DFT results

amorphous InGaZnO₄, O atom (bonded to 1 In, 1 Ga and 2 Zn; 2.99 Å from the defect) at an O vacancy holding two H (charge +2; as one H on metal and a hydroxyl; the missing O was bonded to 3 In and 1 Zn; nearest metals Zn at 1.7 Å, In at 2.2 Å, In at 2.3 Å, In at 2.5 Å and Zn at 3.0 Å); HSE06 on r2SCAN geometries (remark: such values missed their lab check; a learned potential made the glass); C_Q (e²qQ/h) of ¹⁷O: 4.11 MHz